Calculated properties

At the r²SCAN level, TaGe in #156 (remark: doubtful: it relaxed to a cell whose proportions differ from the given one's by over 8%) shows a calculated energy gap of 0.0 eV.
At the r²SCAN+rVV10 level, HfW2N2 in #71 shows a density of states N(E) averaged over approximately EF ± 0.2 eV of 0.338 states/eV per atom.